## Pt3Zn5Sn2 (space group P-6m2)
r²SCAN results
net spin moment: 0.00 μ_B/atom

## Ba6AuScAl2Ta2O18 (space group Immm)
r²SCAN results
net spin moment: 0.00 μ_B/atom

## Ti3PtP2 (space group Pmma)
r2SCAN+rVV10 results
net spin moment: 0.00 μ_B/atom

## ZnHf2O5 (space group Pca21)
r²SCAN results
net spin moment: 0.00 μ_B/atom

## AgTaS3 (space group Pnma)
r²SCAN results
net spin moment: 0.00 μ_B/atom

## BaMg3O4 (space group Pmn2_1)
r²SCAN results
net spin moment: 0.00 μ_B/atom

## LaPdCu2 (space group Pnma)
r2SCAN+rVV10 results
net spin moment: 0.00 μ_B/atom

## Ba2SnTcO6 (space group P4/mmm)
HSE06 results
net spin moment: 0.00 μ_B/atom